Simulation summary

Q: What does r²SCAN+U shifted to the HSE06 gap give for Ti3O5 (P1)?
A: The refractive index at long wavelengths is 2.42, the electronic permittivity is 5.85, the refractive index at 589 nm is 1.98, the birefringence at long wavelengths is 0.384, the birefringence at 589 nm is 0.504 and the onset of direct absorption at 1 per μm is 1.41 eV.
In experiments on Ti3O5 (C2/m), the refractive index is 2.32 (at 589 nm, greatest principal value).

Task: estimate the r²SCAN shifted to the HSE06 gap result for Ru2SrBa3O9 (P-3m1).
Answer: refractive index at long wavelengths 2.35, electronic permittivity 5.51, refractive index at 589 nm 2.54, birefringence at long wavelengths 0.008, birefringence at 589 nm 0.005 and onset of direct absorption at 1 per μm 2.94 eV

Q: What does r²SCAN+rVV10 shifted to the HSE06 gap give for ScLiKBr5 (C2/c)?
A: The refractive index at long wavelengths is 1.81, the electronic permittivity is 3.27, the refractive index at 589 nm is 1.86, the birefringence at long wavelengths is 0.013, the birefringence at 589 nm is 0.014 and the Abbe number is 22.

Q: What does r²SCAN shifted to the HSE06 gap give for Pu3MgBa4O12 (C2/m)?
A: The refractive index at long wavelengths is 2.13, the electronic permittivity is 4.55, the refractive index at 589 nm is 2.30, the birefringence at long wavelengths is 0.146, the birefringence at 589 nm is 0.321 and the onset of direct absorption at 1 per μm is 2.31 eV.